crystal  system  functional  remark  result
the gas-phase reaction GaH2(iBu) → GaH + isobutane  -  CCSD(T)//PBE0-D3(BJ)  not checked against measurements  H_TS − H_reactants at 298 K, single step 254.1 kJ/mol
the gas-phase reaction MoCl5 + cyclo[CH2SiH2CH2SiH2] → Mo(CH2SiH2CH2SiH2Cl)Cl4  second reactant: a molecular model of a carbosilane ring of two Si; surface modeled: a low-k organosilicate  PBE0-D3(BJ)//ωB97X-D3(BJ) (ωB97X-V for some structures)  not checked against measurements  enthalpic barrier at 298 K from infinitely separated reactants along the doublet reaction path 69.1 kJ/mol
gas-phase reaction Zn(OiPr)2 + H2S → Zn(OiPr)(SH) + iPrOH  -  PBE0-D3(BJ)  not checked against measurements; the reactants first form a complex; the barrier from the reactants' complex may be much higher  enthalpy of activation at 298 K (one step, relative to separated reactants) -27.7 kJ/mol; ΔS^‡ of the elementary step at 298 K and 1 bar, vs. separated reactants -159 J/(mol K)
the gas-phase protolysis TiCl4 + HI → TiCl3I + HCl  -  r2SCAN-D4//ωB97X-D3(BJ)  the same calculation in ωB97M-V missed its lab check on activation energies  activation enthalpy at 298 K relative to the separated reactants on the singlet surface 49.2 kJ/mol
gas-phase reaction Hf(NEtMe)4 + HF → HfF(NEtMe)3 + HNEtMe  -  ωB97M-V//PBE0-D3(BJ)  not checked against measurements; the reactants first form a complex; a lower saddle may have been missed; the barrier from the reactants' complex may be much higher  enthalpy of activation at 298 K (one step, relative to separated reactants) -47.5 kJ/mol; ΔG‡ (298 K, 1 bar), one step, relative to separated reactants -1 kJ/mol; ΔG‡ (500 K, 1 bar), one step, relative to separated reactants 31 kJ/mol; ΔG‡ (700 K, 1 bar), one step, relative to separated reactants 63 kJ/mol
the gas-phase reaction Al(CH3CH(CH2)CH3)2I → AlH(CH3CH(CH2)CH3)I + CH3C(CH2)CH3  -  RPBE//PBE0-D3(BJ)  the same calculation in ωB97M-V missed its lab check on main-group barriers  transition-state enthalpy relative to reactants at 298 K, one step 96.8 kJ/mol
the gas-phase protolysis NbF5 + HCOOH → Nb(HCOO)F4 + HF  -  PW6B95-D3(BJ)//ωB97X-D3(BJ)  the same calculation in ωB97M-V missed its lab check on activation energies; the saddle lies below the separated products  activation enthalpy at 298 K relative to the separated reactants on the singlet surface -1.4 kJ/mol
the gas-phase reaction AlMeCl2 + NH3 → AlCl2(NH2) + CH4  -  PBE0-D3(BJ)  not checked against measurements; the barrier from the reactants' complex may be much higher  enthalpy of activation at 298 K (one step, relative to separated reactants) 1.0 kJ/mol; ΔS^‡ of the elementary step at 298 K and 1 bar, vs. separated reactants -154 J/(mol K)